{"compound": "SrLaB12", "space_group": "Fm-3m, #225", "method": "r²SCAN", "EFG V_zz (Sr) [×10²¹ V/m²]": 0.00, "EFG V_zz (La) [×10²¹ V/m²]": 0.00, "EFG V_zz (B) [×10²¹ V/m²]": -1.06, "EFG asymmetry parameter η at the B site": 0.10, "magnitude of e²qQ/h at the B site [MHz]": 1.04, "maximum boron nuclear quadrupole resonance (NQR) frequency [MHz]": 0.520}
{"compound": "Ba3TaAs3O", "space_group": "Pnma", "method": "r2SCAN+rVV10", "EFG V_zz (Ta) [×10²¹ V/m²]": 10.1, "EFG asymmetry parameter η at the Ta site": 0.62, "magnitude of e²qQ/h at the Ta site [MHz]": 777, "maximum tantalum nuclear quadrupole resonance (NQR) frequency [MHz]": 160, "EFG V_zz (O) [×10²¹ V/m²]": 0.37, "EFG asymmetry parameter η at the O site": 0.30}
{"compound": "SrAg2Sb2", "space_group": "I4/mmm, #139", "method": "r2SCAN+rVV10", "EFG V_zz (Sr) [×10²¹ V/m²]": 1.03, "EFG asymmetry parameter η at the Sr site": 0.00, "magnitude of e²qQ/h at the Sr site [MHz]": 7.60, "maximum strontium nuclear quadrupole resonance (NQR) frequency [MHz]": 1.27, "EFG V_zz (Ag) [×10²¹ V/m²]": -1.56, "EFG asymmetry parameter η at the Ag site": 0.00}
{"compound": "Rb2SrPaS4", "space_group": "P2/m", "method": "r2SCAN+rVV10", "EFG V_zz (Sr) [×10²¹ V/m²]": 4.10, "EFG asymmetry parameter η at the Sr site": 0.46, "magnitude of e²qQ/h at the Sr site [MHz]": 30.2, "maximum strontium nuclear quadrupole resonance (NQR) frequency [MHz]": 4.95}
{"compound": "K4Ti2(PO4)F9", "space_group": "P21/c", "method": "r²SCAN", "EFG V_zz (P) [×10²¹ V/m²]": -3.60, "EFG asymmetry parameter η at the P site": 0.11}
{"compound": "BaAgAuSe2", "space_group": "Cmme, #67", "method": "r2SCAN+rVV10", "EFG V_zz (Se) [×10²¹ V/m²]": 17.2, "EFG asymmetry parameter η at the Se site": 0.58}
{"compound": "TiTaNbMo", "space_group": "Imm2, #44", "method": "r²SCAN", "EFG V_zz (Mo) [×10²¹ V/m²]": 6.27, "EFG asymmetry parameter η at the Mo site": 0.15, "magnitude of e²qQ/h at the Mo site [MHz]": 3.34, "maximum molybdenum nuclear quadrupole resonance (NQR) frequency [MHz]": 0.996}
{"compound": "YZrIr4", "space_group": "F-43m, #216", "method": "r²SCAN", "EFG V_zz (Y) [×10²¹ V/m²]": 0.00, "EFG V_zz (Zr) [×10²¹ V/m²]": 0.00}
{"compound": "Y2RhGe", "space_group": "P2_1/m, #11", "method": "r²SCAN", "EFG V_zz (Rh) [×10²¹ V/m²]": 12.3, "EFG asymmetry parameter η at the Rh site": 0.02, "EFG V_zz (Ge) [×10²¹ V/m²]": -3.11, "EFG asymmetry parameter η at the Ge site": 0.21, "magnitude of e²qQ/h at the Ge site [MHz]": 14.7, "maximum germanium nuclear quadrupole resonance (NQR) frequency [MHz]": 2.45}
{"compound": "CuTi8N4", "space_group": "C2/m", "method": "r²SCAN", "EFG V_zz (Cu) [×10²¹ V/m²]": 0.59, "EFG asymmetry parameter η at the Cu site": 0.01, "magnitude of e²qQ/h at the Cu site [MHz]": 3.15, "maximum copper nuclear quadrupole resonance (NQR) frequency [MHz]": 1.57}
{"compound": "Y3NiIr2Al3", "space_group": "P-62m", "method": "r²SCAN", "EFG V_zz (Al) [×10²¹ V/m²]": 0.92, "EFG asymmetry parameter η at the Al site": 0.94, "magnitude of e²qQ/h at the Al site [MHz]": 3.27, "maximum aluminum nuclear quadrupole resonance (NQR) frequency [MHz]": 0.873}
{"compound": "CaCoO3", "space_group": "P21/m", "method": "r2SCAN+U", "EFG V_zz (Ca) [×10²¹ V/m²]": 2.58, "EFG asymmetry parameter η at the Ca site": 0.53, "magnitude of e²qQ/h at the Ca site [MHz]": 2.55, "maximum calcium nuclear quadrupole resonance (NQR) frequency [MHz]": 0.530, "EFG V_zz (Co) [×10²¹ V/m²]": -13.2, "EFG asymmetry parameter η at the Co site": 0.20}
{"compound": "TiSnTe2", "space_group": "R-3m", "method": "r2SCAN+rVV10", "EFG V_zz (Te) [×10²¹ V/m²]": 3.89, "EFG asymmetry parameter η at the Te site": 0.00}
{"compound": "Cs3NaPu2Cl9", "space_group": "P-3m1, #164", "method": "r2SCAN+U", "EFG V_zz (Na) [×10²¹ V/m²]": -0.07, "EFG asymmetry parameter η at the Na site": 0.69, "magnitude of e²qQ/h at the Na site [MHz]": 0.179, "maximum sodium nuclear quadrupole resonance (NQR) frequency [MHz]": 0.096}
{"compound": "Na2AuBi", "space_group": "Cmcm, #63", "method": "r2SCAN+rVV10", "EFG V_zz (Na) [×10²¹ V/m²]": -0.40, "EFG asymmetry parameter η at the Na site": 0.26, "magnitude of e²qQ/h at the Na site [MHz]": 1.01, "maximum sodium nuclear quadrupole resonance (NQR) frequency [MHz]": 0.510, "EFG V_zz (Bi) [×10²¹ V/m²]": -38.6, "EFG asymmetry parameter η at the Bi site": 0.63}
{"compound": "KNb5O13", "space_group": "Pbcm, #57", "method": "r²SCAN", "EFG V_zz (K) [×10²¹ V/m²]": -2.90, "EFG asymmetry parameter η at the K site": 0.67, "magnitude of e²qQ/h at the K site [MHz]": 4.22, "maximum potassium nuclear quadrupole resonance (NQR) frequency [MHz]": 2.26}
{"compound": "Ti2Pd3Cu2", "space_group": "C2/m", "method": "r²SCAN", "EFG V_zz (Ti) [×10²¹ V/m²]": -1.22, "EFG asymmetry parameter η at the Ti site": 0.71, "magnitude of e²qQ/h at the Ti site [MHz]": 7.28, "maximum titanium nuclear quadrupole resonance (NQR) frequency [MHz]": 1.48, "EFG V_zz (Cu) [×10²¹ V/m²]": -2.00, "EFG asymmetry parameter η at the Cu site": 0.78}
{"compound": "La2Pd6As3", "space_group": "P-62m", "method": "r²SCAN", "EFG V_zz (La) [×10²¹ V/m²]": 3.57, "EFG asymmetry parameter η at the La site": 0.00, "magnitude of e²qQ/h at the La site [MHz]": 17.8, "maximum lanthanum nuclear quadrupole resonance (NQR) frequency [MHz]": 3.81, "EFG V_zz (As) [×10²¹ V/m²]": 2.44, "EFG asymmetry parameter η at the As site": 0.71}
{"compound": "Sr2YNi9", "space_group": "R-3m, #166", "method": "r²SCAN", "EFG V_zz (Sr) [×10²¹ V/m²]": -2.58, "EFG asymmetry parameter η at the Sr site": 0.00, "magnitude of e²qQ/h at the Sr site [MHz]": 19.1, "maximum strontium nuclear quadrupole resonance (NQR) frequency [MHz]": 3.18, "EFG V_zz (Y) [×10²¹ V/m²]": 8.43, "EFG asymmetry parameter η at the Y site": 0.00}
{"compound": "CsRbSr2As2", "space_group": "P4mm, #99", "method": "r2SCAN+rVV10", "EFG V_zz (Cs) [×10²¹ V/m²]": -2.76, "EFG asymmetry parameter η at the Cs site": 0.00, "magnitude of e²qQ/h at the Cs site [MHz]": 0.229, "maximum cesium nuclear quadrupole resonance (NQR) frequency [MHz]": 0.049, "EFG V_zz (Rb) [×10²¹ V/m²]": -2.56, "EFG asymmetry parameter η at the Rb site": 0.00}
{"compound": "La4IrSi", "space_group": "P2_1/m, #11", "method": "r²SCAN", "EFG V_zz (Si) [×10²¹ V/m²]": -1.77, "EFG asymmetry parameter η at the Si site": 0.18}
{"compound": "MnZnGa2", "space_group": "P4/mmm", "method": "r²SCAN", "EFG V_zz (Mn) [×10²¹ V/m²]": 0.58, "EFG asymmetry parameter η at the Mn site": 0.00, "magnitude of e²qQ/h at the Mn site [MHz]": 4.66, "maximum manganese nuclear quadrupole resonance (NQR) frequency [MHz]": 1.40, "EFG V_zz (Zn) [×10²¹ V/m²]": 2.13, "EFG asymmetry parameter η at the Zn site": 0.00}
{"compound": "Hf3NiRh2InAl2", "space_group": "Amm2", "method": "r²SCAN", "EFG V_zz (Ni) [×10²¹ V/m²]": 3.76, "EFG asymmetry parameter η at the Ni site": 0.12, "magnitude of e²qQ/h at the Ni site [MHz]": 14.7, "maximum nickel nuclear quadrupole resonance (NQR) frequency [MHz]": 7.38, "EFG V_zz (Rh) [×10²¹ V/m²]": 16.0, "EFG asymmetry parameter η at the Rh site": 0.39}
{"compound": "MgNiTi2O6", "space_group": "R3, #146", "method": "r2SCAN+U", "EFG V_zz (Mg) [×10²¹ V/m²]": 0.32, "EFG asymmetry parameter η at the Mg site": 0.00, "magnitude of e²qQ/h at the Mg site [MHz]": 1.54, "maximum magnesium nuclear quadrupole resonance (NQR) frequency [MHz]": 0.461, "EFG V_zz (Ni) [×10²¹ V/m²]": 0.056, "EFG asymmetry parameter η at the Ni site": 0.00}
{"compound": "SrRh2Al2", "space_group": "P4/nmm, #129", "method": "r²SCAN", "EFG V_zz (Sr) [×10²¹ V/m²]": -0.90, "EFG asymmetry parameter η at the Sr site": 0.00, "magnitude of e²qQ/h at the Sr site [MHz]": 6.67, "maximum strontium nuclear quadrupole resonance (NQR) frequency [MHz]": 1.11}
{"compound": "SrV2O6", "space_group": "C2/m", "method": "r²SCAN", "EFG V_zz (Sr) [×10²¹ V/m²]": 1.77, "EFG asymmetry parameter η at the Sr site": 0.43, "magnitude of e²qQ/h at the Sr site [MHz]": 13.0, "maximum strontium nuclear quadrupole resonance (NQR) frequency [MHz]": 2.14, "EFG V_zz (V) [×10²¹ V/m²]": 4.26, "EFG asymmetry parameter η at the V site": 0.20}
{"compound": "ThPtAl4Ge2", "space_group": "R-3m, #166", "method": "r²SCAN", "EFG V_zz (Th) [×10²¹ V/m²]": 7.15, "EFG asymmetry parameter η at the Th site": 0.00, "magnitude of e²qQ/h at the Th site [MHz]": 537, "maximum thorium nuclear quadrupole resonance (NQR) frequency [MHz]": 161, "EFG V_zz (Ge) [×10²¹ V/m²]": -3.17, "EFG asymmetry parameter η at the Ge site": 0.00}
{"compound": "Ni2MnSbO6", "space_group": "P1, #1", "method": "r2SCAN+U", "EFG V_zz (Mn) [×10²¹ V/m²]": -5.35, "EFG asymmetry parameter η at the Mn site": 0.16, "magnitude of e²qQ/h at the Mn site [MHz]": 42.7, "maximum manganese nuclear quadrupole resonance (NQR) frequency [MHz]": 12.7, "EFG V_zz (Sb) [×10²¹ V/m²]": -9.86, "EFG asymmetry parameter η at the Sb site": 0.10}
{"compound": "Sc6Al2CO", "space_group": "Fm-3m, #225", "method": "r²SCAN", "EFG V_zz (Sc) [×10²¹ V/m²]": -6.13, "EFG asymmetry parameter η at the Sc site": 0.00, "magnitude of e²qQ/h at the Sc site [MHz]": 32.6, "maximum scandium nuclear quadrupole resonance (NQR) frequency [MHz]": 6.99, "EFG V_zz (Al) [×10²¹ V/m²]": 0.00, "EFG V_zz (C) [×10²¹ V/m²]": 0.00}
{"compound": "C6H4Cl2O2S", "space_group": "P21/c", "method": "r2SCAN+rVV10", "EFG V_zz (S) [×10²¹ V/m²]": 19.4, "EFG asymmetry parameter η at the S site": 0.92, "magnitude of e²qQ/h at the S site [MHz]": 32.6, "maximum sulfur nuclear quadrupole resonance (NQR) frequency [MHz]": 18.5}
{"compound": "Ba2BiAlS5", "space_group": "Pnma, #62", "method": "r2SCAN+rVV10", "EFG V_zz (Ba) [×10²¹ V/m²]": 2.64, "EFG asymmetry parameter η at the Ba site": 0.95, "magnitude of e²qQ/h at the Ba site [MHz]": 15.1, "maximum barium nuclear quadrupole resonance (NQR) frequency [MHz]": 8.59, "EFG V_zz (Bi) [×10²¹ V/m²]": -46.1, "EFG asymmetry parameter η at the Bi site": 0.43}
{"compound": "Ni2GaSe3", "space_group": "Cc, #9", "method": "r²SCAN", "EFG V_zz (Ga) [×10²¹ V/m²]": -2.70, "EFG asymmetry parameter η at the Ga site": 0.51, "magnitude of e²qQ/h at the Ga site [MHz]": 11.1, "maximum gallium nuclear quadrupole resonance (NQR) frequency [MHz]": 5.81}